First-principles data

InGaN2 [P3m1] (-3% uniaxial strain along [0001]) was studied in PET-OMAD-S (machine-learned potential), where its strain energy per atom equals 9.492 meV atom⁻¹ and its tension-positive uniaxial stress equals -7.282 GPa.
Within r²SCAN+rVV10, InBNAs [Amm2, orthorhombic] is found to have a theoretical minimum direct band gap of 1.232 eV.